{"formula": "HfV2Ga4", "sg": "#139", "xc": "r2SCAN", "total magnetic moment per atom [μB per atom]": 0.00}
{"formula": "Ni5GeSi", "sg": "#123", "xc": "r2SCAN", "total magnetic moment per atom [μB per atom]": 0.00}
{"formula": "Rh6CdSi3As", "sg": "P-6m2", "xc": "r2SCAN", "crystal density [g cm⁻³]": 9.32, "E_hull (compound itself excluded from the hull) [meV atom⁻¹]": 51, "atomisation energy per atom [eV atom⁻¹]": 5.27, "N(EF) [per eV per atom]": 0.34}
{"formula": "BaSrAuGe3", "sg": "#69", "xc": "r2SCAN", "bulk elastic modulus [GPa]": 55}
{"formula": "CaF2-type cobalt disilicide", "case": "dilute solid solution of germanium", "xc": "r2SCAN", "E_sol(Ge) [eV]": 0.53, "solution energy of Ge at the solubility limit [eV]": 0.53, "Ge solute misfit volume ΔV [Å3]": 2.8, "E_bind(Ge–vac) [eV]": 0.25}
{"formula": "TiV5C4", "sg": "C2/m", "xc": "r2SCAN", "bulk elastic modulus [GPa]": 232}
{"formula": "Cu2Ni3Se8", "sg": "#166", "xc": "r²SCAN+rVV10", "total magnetic moment per atom [μB per atom]": 0.00}
{"formula": "Ca2Mg12Pt7", "sg": "#174", "xc": "r2SCAN", "shear modulus μ [GPa]": 27, "Young's modulus [GPa]": 73}
{"formula": "Mg2Zn3Se5", "sg": "#119", "xc": "r²SCAN+rVV10", "crystal density [g cm⁻³]": 4.45, "E_hull (compound itself excluded from the hull) [meV atom⁻¹]": 22, "atomisation energy per atom [eV atom⁻¹]": 3.27}
{"formula": "La3SnO6", "sg": "#148", "case": "H_i defect", "xc": "r²SCAN, against HSE06's band edges", "depth of the donor charge transition level from the CBM [eV]": 1.87, "energy separation between the deepest defect level and the nearest band edge [eV]": 1.44, "acceptor charge transition level referenced to the VBM [eV]": 1.44, "formation energy of interstitial H⁺ with the Fermi level at the valence band maximum [eV]": -0.92}
{"formula": "LiAlGeSe4", "sg": "I-4", "xc": "r²SCAN+rVV10", "total magnetic moment per atom [μB per atom]": 0.00}
{"formula": "Zr3TiO8", "sg": "I-42m", "case": "Sb on Ti's site", "xc": "r²SCAN, against HSE06's band edges", "depth of the donor charge transition level from the CBM [eV]": 1.32, "acceptor charge transition level referenced to the VBM [eV]": 3.81, "energy separation between the deepest defect level and the nearest band edge [eV]": 1.32, "defect emission peak energy [eV]": 2.54, "classical energy barrier to non-radiative capture at the defect [eV]": 1.58}
{"formula": "Co7ZnSi16", "sg": "Fm-3m", "xc": "r2SCAN", "total magnetic moment per atom [μB per atom]": 0.00}
{"formula": "Sc2Rh3Ga(11-23) surface", "sg": "#166", "xc": "r2SCAN", "remark": "on (11−23), C next to Rh and Sc, H to Rh", "r2SCAN activation energy for CH4 dissociation from the gas phase [eV]": 0.295, "r²SCAN barrier height ΔE‡ for dissociating adsorbed CH4 [eV]": 0.56, "r2SCAN transition-state energy for CH4 dissociation [eV]": 0.29, "adsorption energy ΔE_ads of CH4 dissociated into neighboring fragments, calculated with r2SCAN [eV]": -0.72}
{"formula": "Ag3P11(001) surface", "sg": "#8", "xc": "r2SCAN", "specific surface energy [J m⁻²]": 0.49}
{"formula": "Na2BSO4F3(001) surface", "sg": "#2", "xc": "r²SCAN+rVV10", "specific surface energy [J m⁻²]": 0.36}
{"formula": "LiCd4TeSe3", "sg": "#160", "case": "spin-unpolarized", "xc": "r²SCAN+rVV10", "crystal density [g cm⁻³]": 5.40, "atomisation energy per atom [eV atom⁻¹]": 2.55, "N(EF) [per eV per atom]": 0.255}
{"formula": "ZrTi2", "sg": "#191", "xc": "LDA", "volume per atom [Å3/atom]": 18.0}
{"formula": "Mn5Si3-type Zr5Si3", "sg": "P63/mcm", "case": "(0001) surface", "xc": "r2SCAN", "remark": "on the ZrSi side of (0001), next to Zr", "r²SCAN barrier height ΔE‡ for dissociating adsorbed H2 [eV]": 0.06, "r2SCAN transition-state energy for H2 dissociation [eV]": -0.25}
{"formula": "KNd2NbO6", "sg": "C2/m", "xc": "r²SCAN+rVV10", "formation energy [eV atom⁻¹]": -3.29}
{"formula": "CdZr2Ti2N3", "sg": "#194", "case": "spin-unpolarized", "xc": "r2SCAN", "formation energy [eV atom⁻¹]": -1.50}
{"formula": "ScGeO", "sg": "#129", "xc": "r2SCAN", "crystal density [g cm⁻³]": 4.74, "E_hull (compound itself excluded from the hull) [meV atom⁻¹]": 126, "atomisation energy per atom [eV atom⁻¹]": 5.80, "N(EF) [per eV per atom]": 0.19}
{"formula": "In2Ta2NbS6", "sg": "#155", "xc": "r²SCAN+rVV10", "formation energy [eV atom⁻¹]": -1.09}
{"formula": "Tl5CeS4", "sg": "#12", "xc": "r2SCAN", "largest site-resolved magnetic moment [μB]": 0.94, "Js [T]": 0.00, "ferromagnetic stabilization energy relative to the lowest competing magnetic order [meV per magnetic atom]": -1}